Within r2SCAN meta-GGA, C2 Co16 Ga7 Ti8 in I4/mmm, #139 is found to have a density of 7.86 g/cc, a signed distance to the hull of all other phases (positive above) of 87 meV per atom, a crystal binding energy relative to isolated atoms of 4.89 eV per atom and a density of states at the Fermi level of 0.31 per eV per atom.